Simulation summary

1. diffusion of the interstitial O along the coincidence interface of Si-terminated CoSi2(111) with β-Si3N4(0001), 4:1 coincidence cell, rotation angle 0°, Si3N4 strained by -1.2% and -1.2%: RPBE (remark: the same calculation in r2SCAN missed its lab check; an idealized interface; depends on the coverage, as the cell is narrow) E_segr vs the same defect in bulk CoSi2 (<0 = bound) -2.17 eV
2. MgO (Fm-3m), N on O's site next to Sc on Mg's site, in its lowest form at each charge: r²SCAN (remark: not checked against measurements) lowest principal elastic dipole moment at charge 0 (positive sign: defect expands the lattice) 7.0 eV, middle principal value of the elastic dipole tensor P_ij at q = 0 (positive = expands the crystal) 7.0 eV, largest principal value of the elastic dipole tensor in charge state 0 (positive for lattice expansion) 7.5 eV
3. the gas-phase insertion MoO2Cl2 + SiHCl → MoO2(SiHCl2)Cl: ωB97X-D3(BJ) (remark: a species has a lower, rearranged form) S(products) − S(reactants) at 298 K and 1 bar -161.2 J/(mol K), ΔZPE of reaction 9.6 kJ/mol
4. H elimination from adsorbed cyclo[CH2CH2CH2CH2CH2CH2] to cyclo[CH2CH2CH2CH2CH2CH]* and H* on the tetragonal MoSi2(110) surface terminated by both Mo and Si: optB88-vdW//rev-vdW-DF2 (remark: not checked against measurements) reaction energy E_rxn, non-interacting separate adsorbates 0.38 eV
5. slab of Ge(111) whose top-layer atoms are each capped with one H, etch step (*Ge)GeH2Cl + H2O(g) → *GeH + GeH2Cl(OH)(g) (H2O breaking the last Ge-Ge back bond), 1.25 nm² slab model: RPBE//r2SCAN+rVV10 (remark: r2SCAN+rVV10 missed its lab check on barriers) ΔE‡ relative to the adsorbed reactants 1.57 eV, transition-state energy relative to the separated reactants 1.56 eV, reverse barrier from the adsorbed products 1.29 eV
6. In-Ga-O in the amorphous phase (In:Ga at. ratio 1:5), Ga atom (with a share of the trapped electrons; neighbours O at 1.88, 1.92 and 1.97 Å; nearest metal In at 2.64 Å; 1.49 Å from the defect) at an O vacancy (charge 0; the missing O was bonded to 1 In and 2 Ga; nearest metals In at 1.4 Å, Ga at 1.5 Å, Ga at 2.5 Å, In at 3.4 Å and Ga at 3.6 Å): r²SCAN (remark: not checked against measurements; a learned potential made the glass; with the core hole its sign may differ) ΔE_B(Ga 1s, initial state) with respect to the pristine-film Ga average 0.54 eV, ΔE_B(Ga 1s, initial state) with respect to the same site in the defect-free cell 0.21 eV
7. bare W(110), one impact of a neutral 50 eV Ar atom, incident at 55° from the normal, on a line that passes 1.26 Å from W at the top and 1.01 Å from W at the top, slab at 0 K, depths below the host's highest atom, negative above it: r2SCAN molecular dynamics (remark: one trajectory, not a mean) potential energy gain after 74.8 fs 6.08 eV, potential energy gain after 115.4 fs 6.60 eV, potential energy gain after 157.4 fs 5.71 eV
8. B4 ZnO, defect pair of indium incorporated on the zinc sublattice and a vacant zinc site (In_{Zn}–Va_{Zn}), μ_tot(q = +1) = 2 μB, μ_tot(q = 0) = 1 μB: r²SCAN (remark: one charge would lose its carrier to a band; depends on the cell's size; such values missed their lab check) structural relaxation energy of the q = +1 state from the atomic positions of the q = 0 state 0.23 eV, electron–phonon coupling strength (Huang–Rhys factor) in charge state +1, from the geometry of charge state 0 4.8, effective phonon energy at charge +1, +1/0 configuration coordinate 11 meV, structural relaxation energy of the q = 0 state from the atomic positions of the q = +1 state 0.23 eV, electron–phonon coupling strength (Huang–Rhys factor) in charge state 0, from the geometry of charge state +1 5.0, effective phonon energy at charge 0, +1/0 configuration coordinate 12 meV
9. 4H-SiC (P63mc), Al on Si's site next to interstitial F, 4H polytype, charge -1, spin 1/2, on the hexagonal site of Si, about C1 symmetry, nucleus: Si with 4 C at 1.83 to 1.89 Å, 1.83 Å from the atom with the most spin, mean of 2 alike: PBEsol on HSE06 geometries (remark: this charge is never the stable one) Voronoi spin population of the atom 0.016 electrons
10. amorphous oxide with a metal composition of In:Ga:Zn = 3:2:1, In atom (bonded to 6 O at 2.14 to 2.27 Å), melt-quench model no. 7, without defects: HSE06 on r2SCAN geometries (remark: such values missed their lab check, which had only other elements; a learned potential made the glass) ¹¹⁵In quadrupole coupling C_Q (eQV_zz/h) -64 MHz
11. In-Zn-O in the amorphous phase (In:Zn at. ratio 1:5), O atom (neighbours Zn at 1.96 Å (which has 4 O), Zn at 1.98 Å (4 O), Zn at 2.06 Å (5 O), In at 2.23 Å (6 O)), melt-quench model no. 3, without defects: HSE06 ΔSCF on r2SCAN geometries (remark: not checked against measurements; a learned potential made the glass) ΔBE(O 1s) relative to the O mean in the defect-free film -0.24 eV
12. amorphous In-Ga-Zn oxide (In:Ga:Zn = 3:1:1), Ga atom (neighbours O at 1.84, 1.85 and 1.92 Å; nearest metal In at 2.98 Å; 1.63 Å from the defect) with the most spin in its sphere at an O vacancy with one H 2.9 Å away (charge 0; as H on metal; the missing O was bonded to 2 In, 1 Ga and 1 Zn; the metals nearest to the vacant site are Ga at 1.6 Å, In at 2.2 Å, In at 2.3 Å, Zn at 2.4 Å and Ga at 3.2 Å): HSE06 on r2SCAN geometries (remark: not checked against measurements; a learned potential made the glass; the structure isn't a minimum in HSE06; it may ionize in a larger cell; this method's Ga and In couplings were 30 to 70% too small in two measured radicals; the isotropic part lacks core polarization; this form is never the stable one in HSE06) isotropic component of the ⁶⁹Ga hyperfine coupling tensor 2527 MHz, principal ⁶⁹Ga hyperfine coupling constant of smallest magnitude 2452 MHz, gallium-69 principal hyperfine parameter A of intermediate magnitude 2455 MHz, ⁶⁹Ga hyperfine tensor eigenvalue of greatest magnitude 2673 MHz
13. gas-phase ligand exchange between TaHBr4 and SiH4 to form TaH2Br3 and SiH3Br: PBE0-D3(BJ)//ωB97X-D3(BJ) (remark: not checked against measurements) molar reaction enthalpy Δ_rH at T = 298 K 59.9 kJ/mol
14. otherwise clean GaN(10-10) having one scandium atom in the nearest like top site not bonded to the site, reaction H* + H* → H2(g) (recombinative desorption) at two bonded surface atoms (Ga-H and N-H), lateral cell area of 1.32 nm²: r2SCAN+rVV10 (remark: not checked against measurements) ΔE_rxn (separated products) 1.97 eV, energy change of reaction up to the adsorbed products 1.70 eV, desorption energy of the gas-phase product 0.27 eV
15. OH-terminated α-cristobalite SiO2(101) with 4.9 single Si-OH groups per nm², band of the O-H stretch of OH bonded to Si (one mode per cell) at the reacting site after the step O-H* + HfCp2Cl2 → O-Hf(C5H5)2Cl* + HCl, A_cell = 1.6 nm²: r2SCAN+rVV10 (remark: the product may have lower forms) d_avg of the bonds involved in the stretching mode 0.962 Å, bond-projected interatomic force constant in Cartesian coordinates 49.7 eV/Å²
16. amorphous oxide with a metal composition of In:Ga:Zn = 2:1:3, O atom (bonded to 4 Zn; 3.03 Å from the defect) at an O vacancy (charge 0; the missing O was bonded to 2 In and 2 Zn; nearest metals Zn at 1.4 Å, In at 1.8 Å, Zn at 1.9 Å, In at 2.5 Å and In at 3.5 Å): HSE06 on r2SCAN geometries (remark: such values missed their lab check; a learned potential made the glass; the sign means little, as η is near 1) ¹⁷O quadrupolar coupling constant C_Q -1.13 MHz
17. Ga-Zn-O in the amorphous phase (Ga:Zn at. ratio 1:5), O atom (bonded to 4 Zn; 3.87 Å from the defect) at an O vacancy with one H 2.3 Å away (charge -1; as H on metal; the missing O was bonded to 2 Ga and 1 Zn; the metals nearest to the vacant site are Ga at 1.6 Å, Ga at 1.8 Å, Zn at 2.5 Å, Zn at 2.9 Å and Zn at 3.3 Å): HSE06 on r2SCAN geometries (remark: such values missed their lab check; a learned potential made the glass; metals trap two of the electrons, and in HSE06 such forms are almost never as stable as charge +1) ¹⁷O quadrupolar coupling constant C_Q -1.47 MHz
18. In-Zn-O in the amorphous phase (In:Zn at. ratio 5:1), O atom (bonded to 4 In; 3.80 Å from the defect) at an O vacancy with one H 4.1 Å away (charge +1; as H on metal; the missing O was bonded to 4 In; the metals nearest to the vacant site are In at 2.2 Å, In at 2.3 Å, In at 2.5 Å, In at 2.7 Å and Zn at 2.9 Å): LAK on r2SCAN geometries (remark: such values missed their lab check; a learned potential made the glass) ¹⁷O quadrupolar coupling constant C_Q -2.06 MHz
19. a-La2O3, reaction La-O + NH3 → La-NH2 + H-O of one molecule with one La-O bond, one typical site with d(La–O) = 2.36 Å, CN(attacked La) = 6 O, CN(leaving O) = 4 La, ∠La–O–La = 100°, 120° and 133° to this bond: transition-state theory on r2SCAN+rVV10 (remark: not checked against measurements; a learned potential made the glass; other bonds change too; the search is unsure in glasses with a metal; the attacked bond doesn't fully break; a higher saddle may lie on the way; no tunnelling or back reaction) log10 of the number of reactions per bond per second at 400 °C when equilibrated with the gas at 1 bar -2.5, log10 of the number of reactions per bond per second at 900 °C when equilibrated with the gas at 1 bar 0.7
20. ferroelectric orthorhombic HfO2, defect pair of aluminum incorporated on the hafnium sublattice and tantalum incorporated on the hafnium sublattice (Al_{Hf}–Ta_{Hf}), lowest-energy structure taken separately for each charge: HSE (remark: the supercell may bias an open shell's anisotropy; not checked against measurements) formation enthalpy change ΔH_f of the defect (q = -1, E_F = E_VBM) at -1.5% hydrostatic volumetric strain -80 meV, formation enthalpy change ΔH_f of the defect (q = -1, E_F = E_VBM) at +1.5% hydrostatic volumetric strain 63 meV, ΔE_form (+2% biaxial strain, (001) plane, q = -1, E_F at VBM) -4 meV, formation energy relative to the unstrained crystal at -1% strain under [100] uniaxial stress, charge -1, Fermi energy at the valence band edge -20 meV, formation energy relative to the unstrained crystal at +1% strain under [100] uniaxial stress, charge -1, Fermi energy at the valence band edge -1 meV
21. one Pb atom on free-standing monolayer InSe with one Se vacancy in the upper face: RPBE on r2SCAN+rVV10 geometries (remark: the same calculation in r2SCAN+rVV10 missed its lab check) binding energy at the most stable site, relative to the free atom (positive = bound) 1.64 eV, transition-state energy relative to the isolated atom, for passage through the sheet -0.16 eV, energy relative to an adatom on the pristine sheet at its deepest site -0.80 eV, ΔE_TS for passing through the sheet (ref. adatom on pristine sheet) 0.68 eV
22. 13.1 H atoms nm⁻² on initially bare Si0.5Ge0.5(100) with p(2×2) buckled dimers, reaction 1/2 H2(g) → H(surface), A = 1.23 nm² per surface cell: r2SCAN+rVV10 (remark: this method missed its lab check on metals; a rebuilt layer, which a real surface needn't reach; one random arrangement of the alloy) mean ΔE_rxn from zero up to this coverage -0.44 eV, mean reaction energy between 9.8 nm⁻² and this coverage 0.03 eV
23. SiH2Br2 on a ScSi(010) surface terminated by both Sc and Si atoms (indexed with c < a < b): rev-vdW-DF2 (remark: this method missed its lab check; an adsorbate has partly split; some starts fell apart, so it may be short-lived) E_ad (negative = bound) -3.16 eV, reaction energy to form it from the gases HBr, SiH4 and H2 -4.68 eV
24. Al:HfO2 in the antipolar Pbca phase, 12.5 cation% Al, with compensating V_O on 3.12% of O sites, film constrained in plane to the (001) net of the polar phase, biaxially strained by -2%, own lowest-energy orientation, alloy modeled by one Hf28Al4O62 SQS: r2SCAN+rVV10 effective coordination of Al atoms 5.3, average bond distance of Al to its bonded neighbors 1.929 Å, effective coordination of Hf atoms 6.6, average bond distance of Hf to its bonded neighbors 2.113 Å, effective coordination of O atoms 3.3, average bond distance of O to its bonded neighbors 2.084 Å
25. monoclinic ZrO2 (P21/c, monoclinic), defect pair of yttrium incorporated on the zirconium sublattice and a hydrogen interstitial defect (Y_{Zr}–H_{i}), lowest-energy structure taken separately for each charge: r²SCAN (remark: the pair may not be bound; not checked against measurements) trace of the relaxation volume tensor for q = -2, E_F at the VBM 15.5 Å³, relaxation volume ΔV_rel of the -2 charge state, Fermi energy at the conduction band edge 15.3 Å³, biaxial strain coefficient of the formation energy ((001) plane, tensile strain positive) in charge state -2, Fermi energy at the valence-band maximum -175 meV/%, strain derivative of the defect formation energy under uniaxial tension along [100], charge state -2, Fermi level at the VBM -172 meV/%
26. zinc blende GaAs (F-43m, cubic), defect pair of copper incorporated on the gallium sublattice and tin incorporated on the gallium sublattice (Cu_{Ga}–Sn_{Ga}), charge state -1: r²SCAN (remark: such values missed their lab check; one k-point can split like atoms by about 0.3 eV) As 3d E_B(defective) − E_B(pristine) in the initial-state picture for an atom 1.4 Å from the defect centre -0.34 eV, initial-state contribution to the As 3d XPS binding-energy shift from the pristine crystal, averaged over 2 atoms 3.1 Å from the defect centre -0.69 eV, initial-state contribution to the As 3d XPS binding-energy shift from the pristine crystal, averaged over 2 atoms 3.3 Å from the defect centre 0.05 eV, As 3d E_B(defective) − E_B(pristine) in the initial-state picture for an atom 4.1 Å from the defect centre -0.70 eV, As 3d E_B(defective) − E_B(pristine) in the initial-state picture for an atom 4.4 Å from the defect centre 0.09 eV
27. cubic Y2O3 (Ia-3), Si on Y's site, on the Y site with 6 O neighbours at a mean 2.28 Å, net spin 1 μB at charge 0 and 0 μB at charge -1, in a metastable form at charge -1: DD-r2SCAN (remark: one charge is never the lowest (negative U); a lower electronic state was found; the host also self-traps holes; such values missed their lab check) 0 K emission peak width (FWHM) for capture of a VBM hole by the -1 charge state 0.49 eV
28. gas-phase proton-transfer reaction Al(C2H5)2F + HF → Al(C2H5)F2 + C2H6: PW6B95-D3(BJ)//ωB97X-D3(BJ) molar reaction enthalpy Δ_rH at T = 298 K -197.4 kJ/mol
29. bixbyite In2O3, defect pair of nitrogen incorporated on the oxygen sublattice and titanium incorporated on the indium sublattice (N_{O}–Ti_{In}), charge state 0, C1 symmetry: RPBE at r2SCAN's lattice (remark: the structure may be metastable in r2SCAN) d(N–Ti) at the defect 1.855 Å
30. GB diffusion of F in the Σ5 (210)[001] symmetric tilt GB of fcc Ir: r²SCAN (remark: this method missed its lab check) Q ∥ [001] (incl. any defect formation) 1.42 eV, Q ∥ [1-20] (incl. any defect formation) 1.44 eV, activation energy difference relative to bulk diffusion, along the easiest direction -1.51 eV, minimum Q_gb plus segregation energy, relative to lattice diffusion -2.92 eV
31. OH on an initially clean (100) surface of ZrN, undissociated, 0.73 molecules/nm²: vdW-DF2 (remark: the program warned about an electronic state) shortest adsorbate–surface O–Zr distance 2.01 Å
32. diamond (C), defect pair of magnesium at a substitutional site and tin at a substitutional site (Mg_{C}–Sn_{C}), charge +1, spin 1/2, about Cs symmetry, nucleus: Sn with 6 C at 1.97 to 2.31 Å and 1 Mg at 2.26 Å, part of the defect, 1.99 Å from the atom with the most spin: HSE (remark: the isotropic part lacks core polarization) isotropic ¹¹⁹Sn hyperfine coupling constant A_iso 824 MHz, axial component b of the tin-119 hyperfine tensor (A∥ = A_iso + 2b) -49.2 MHz